Simulation summary

## ordered InP<sub>0.5</sub>As<sub>0.5</sub> (space group P4/mmm, No. 123)
PET-OMAD-S (machine-learned potential) results
volume: 21.5 A^3/atom

## SrBi<sub>2</sub>Al<sub>2</sub>O<sub>7</sub> (space group R32, No. 155), Sn<sub>Bi</sub> defect, 1 in every 8 substituted
TASK results
total magnetization of the cell: 0.998 μB
largest atomic spin magnetic moment: 0.347 μB

## Si2CGe (space group Pmm2), neutral Ge vacancy (site 3 of 3), 48-atom cell, from the pure elements
LDA results
remark: doubtful: it includes the strain energy of another functional's geometry
E<sub>f</sub>: 0.65 eV

## ordered GaTe<sub>0.5</sub>Se<sub>0.5</sub> (space group Pnma, No. 62), 2D sheet, number of layers: 1
r2SCAN+rVV10 results
valence band maximum below the vacuum level: 5.73 eV